Simulation summary

| crystal | symmetry | system | theory | result |
|---|---|---|---|---|
| orthorhombic Ni3SnO5 | Pca21 | - | r2SCAN+U+rVV10 | D_calc 6.84 g cm⁻³; E_hull (compound itself excluded from the hull) 37 meV/atom |
| V3W2B4C3 | P-6m2 | - | r²SCAN | D_calc 9.34 g cm⁻³; E_hull (compound itself excluded from the hull) 59 meV/atom; energy of cohesion 6.98 eV/atom; D(EF) 0.28 per eV per atom |
| monoclinic NiFeHfO5 | Pc | - | r2SCAN+U | D_calc 7.46 g cm⁻³; E_hull (compound itself excluded from the hull) 92 meV/atom |
| Na4Li2Cu4SiTe7 | C2221 | - | HSEsol | D_calc 5.00 g cm⁻³; E_hull (compound itself excluded from the hull) 51 meV/atom |
| Fe2GaC | P63/mmc | - | r²SCAN | D_calc 7.61 g cm⁻³; energy of cohesion 4.83 eV/atom; D(EF) 0.375 per eV per atom |
| monoclinic Cu2Zn2MnSnO6 | Pm | - | r2SCAN+U | D_calc 5.81 g cm⁻³; E_hull (compound itself excluded from the hull) 58 meV/atom |
| trigonal MgGa2C2 | P3 | - | r²SCAN | D_calc 4.15 g cm⁻³; E_hull (compound itself excluded from the hull) 23 meV/atom; energy of cohesion 4.59 eV/atom; D(EF) 0.14 per eV per atom |
| orthorhombic MoPt3P5 | Pca21 | - | r2SCAN+rVV10 | D_calc 9.90 g cm⁻³; E_hull (compound itself excluded from the hull) 127 meV/atom; energy of cohesion 5.28 eV/atom; D(EF) 0.14 per eV per atom |
| rhombohedral CuAlMo2N4 | R-3m | - | r²SCAN | D_calc 7.02 g cm⁻³; energy of cohesion 5.40 eV/atom |
| Na2ZnSn | P63/mmc | - | r2SCAN+rVV10 | D_calc 3.90 g cm⁻³; E_hull (compound itself excluded from the hull) -12 meV/atom; energy of cohesion 2.08 eV/atom; D(EF) 0.08 per eV per atom |
| monoclinic MgSc2Te4 | C2/m | - | r2SCAN+rVV10 | D_calc 5.10 g cm⁻³; energy of cohesion 4.20 eV/atom |
| NbWMn4GaGe | R3m | - | r2SCAN+rVV10 | D_calc 9.27 g cm⁻³; E_hull (compound itself excluded from the hull) 204 meV/atom; energy of cohesion 4.57 eV/atom; D(EF) 0.38 per eV per atom |
| trigonal NbN2 | P-3m1 | - | r²SCAN | D_calc 6.24 g cm⁻³; E_hull (compound itself excluded from the hull) 327 meV/atom; energy of cohesion 5.97 eV/atom; D(EF) 0.05 per eV per atom |
| Co3Rh2Pd | R32 | - | r²SCAN | D_calc 10.61 g cm⁻³; energy of cohesion 4.81 eV/atom; D(EF) 0.833 per eV per atom |
| tetragonal NiTh4N4 | P4/nmm | - | r²SCAN | D_calc 11.48 g cm⁻³; E_hull (compound itself excluded from the hull) 71 meV/atom; energy of cohesion 6.78 eV/atom; D(EF) 0.35 per eV per atom |
| triclinic YCrNbO7 | P-1 | spin-paired calculation | r2SCAN+rVV10 | D_calc 4.45 g cm⁻³; energy of cohesion 6.25 eV/atom |
| half-Heusler LiInGe | - | - | r²SCAN | D_calc 5.12 g cm⁻³; E_hull (compound itself excluded from the hull) -74 meV/atom; energy of cohesion 2.95 eV/atom; D(EF) 0.00 per eV per atom |
| tetragonal Au2Se | P4/nmm | spin-paired calculation | r2SCAN+rVV10 | D_calc 10.91 g cm⁻³; energy of cohesion 3.40 eV/atom; D(EF) 0.004 per eV per atom |
| trigonal MgNi2Bi | P-3 | - | r2SCAN+rVV10 | D_calc 8.31 g cm⁻³; E_hull (compound itself excluded from the hull) 99 meV/atom; energy of cohesion 3.60 eV/atom; D(EF) 0.56 per eV per atom |
| monoclinic Ru3O4 | P2/m | - | r²SCAN | D_calc 7.89 g cm⁻³; E_hull (compound itself excluded from the hull) 76 meV/atom; energy of cohesion 5.27 eV/atom; D(EF) 0.44 per eV per atom |
| orthorhombic HfBe2B10 | Cmce | - | r²SCAN | D_calc 4.69 g cm⁻³; E_hull (compound itself excluded from the hull) 339 meV/atom; energy of cohesion 5.82 eV/atom; D(EF) 0.19 per eV per atom |
| rhombohedral TiTa3N6 | R3 | - | r²SCAN | D_calc 9.94 g cm⁻³; E_hull (compound itself excluded from the hull) 133 meV/atom; energy of cohesion 7.00 eV/atom; D(EF) 0.38 per eV per atom |
| tetragonal Fe2Si3 | P-4c2 | - | r²SCAN | D_calc 5.56 g cm⁻³; energy of cohesion 4.84 eV/atom |
| monoclinic In2Si | C2/m | - | r²SCAN | D_calc 5.70 g cm⁻³; energy of cohesion 3.14 eV/atom; D(EF) 0.27 per eV per atom |